Simulation summary

CH2C(O)NC adsorbed on Ru(10-15)
functional: rev-vdW-DF2
d_min(C–Ru), adsorbate C to surface Ru: 2.00 Å
d_min(N–Ru), adsorbate N to surface Ru: 2.36 Å
d_min(O–Ru), adsorbate O to surface Ru: 1.99 Å
length of the longest C-N bond within the adsorbed species: 1.39 Å
intra-adsorbate C–C bond length: 1.44 Å
d(C–H) in the adsorbate: 1.09 Å